binary-encounter-Bethe (BEB) theory on Hartree-Fock orbitals with an ωB97M-V threshold gives gaseous Co(CO)(NO)(PMe3) (name: carbonyl(nitrosyl)(trimethylphosphine)cobalt) (remark: not checked against measurements; its ionization threshold is unsure; spin-contaminated) a ⟨σ_ion v⟩ for Maxwellian electrons at kT_e = 2 eV of 7e-16 m³/s, a ⟨σ_ion v⟩ for Maxwellian electrons at kT_e = 3 eV of 4e-15 m³/s, a ⟨σ_ion v⟩ for Maxwellian electrons at kT_e = 5 eV of 2.2e-14 m³/s and a ⟨σ_ion v⟩ for Maxwellian electrons at kT_e = 10 eV of 1.2e-13 m³/s. DFT (r2SCAN) gives a Ga atom (bonded to 4 O; 2.57 Å from the defect) at interstitial H (charge -1; as H on metal; nearest metals In at 1.9 Å, In at 2.1 Å, Ga at 2.3 Å, Ga at 2.6 Å and In at 2.8 Å) in a-InGaZnO (In:Ga:Zn = 10:1:1) (remark: such values missed their lab check; a learned potential made the glass; usually not the lowest form at this charge) a ⁷¹Ga quadrupole coupling C_Q (eQV_zz/h) of 17.0 MHz and an electric-field-gradient (EFG) asymmetry η of 0.50. PW6B95-D3(BJ)//ωB97X-D3(BJ) predicts that an intermediate of the gas-phase ligand exchange Ti(N(CH3)2)4 + SiH2Cl2 → TiH(N(CH3)2)3 + SiHCl2N(CH3)2 (on the singlet surface, new bonds made with the old ones still present) (remark: not checked against measurements) has an enthalpy relative to the separated reactants at 298 K of -19.3 kJ mol⁻¹. rev-vdW-DF2 predicts that an ordered monolayer of the aminosilane C14H16F17NSi (O-H* + R-SiMe2(NMe2) → O-SiMe2R* + HNMe2, R = 1H,1H,2H,2H-perfluorodecyl) on 4H-SiC(0001) with one OH on every top-layer Si atom (coverage 2.04 molecules nm⁻², 1 per surface cell) (remark: this kind of calculation missed its lab check; on the hexagonally stacked one of this polytype's two terraces; such changes were mostly too negative; the uncoated slab has two close forms, which differ in work function; the reference surface relaxed to a lower form) has a WF shift vs. uncoated substrate (flat-band vacuum-level step) of 0.23 eV.